| Formula | Space group | System | Method | Remark | Result |
|---|---|---|---|---|---|
| PbIrBa | P4/nmm | pressure: 2 GPa | optB86b-vdW | - | density of electronic states g(E) within roughly 0.2 eV on either side of the Fermi level 0.748 states/eV per atom |
| Ti₄N₃O | Cmmm | in the Ti₄C₃O lattice | HSE06 | - | density of electronic states g(E) within roughly 0.2 eV on either side of the Fermi level 0.286 states/eV per atom |
| V₄N | Pm3̄m | in the Mn₄N lattice | r²SCAN | - | density of electronic states g(E) within roughly 0.2 eV on either side of the Fermi level 1.235 states/eV per atom; elastic stiffness coefficient c11 168.7 GPa; elastic stiffness coefficient c12 197.5 GPa; elastic stiffness coefficient c44 -40.32 GPa |
| Au₃RuMg₄ | P4/mmm | - | r²SCAN | - | density of electronic states g(E) within roughly 0.2 eV on either side of the Fermi level 0.529 states/eV per atom |
| PbPd₇P₂ | I4/mmm | - | WC | doubtful | density of electronic states g(E) within roughly 0.2 eV on either side of the Fermi level 0.430 states/eV per atom |
| Ga2AlN2P | P3m1 | at 10 GPa | rMS-RPBEl | - | density of electronic states g(E) within roughly 0.2 eV on either side of the Fermi level 0.089 states/eV per atom |
| GaIn₂Te₂S | P4mm | pressure: 4 GPa | rev-vdW-DF2 | - | density of electronic states g(E) within roughly 0.2 eV on either side of the Fermi level 0.403 states/eV per atom |
| SnCo | Pm3̄m | in the CoAl lattice | r²SCAN | - | density of electronic states g(E) within roughly 0.2 eV on either side of the Fermi level 0.776 states/eV per atom; Fermi-surface average of vF 3.344 10⁵ m/s; elastic stiffness coefficient c12 508.6 GPa; elastic stiffness coefficient c44 194.8 GPa |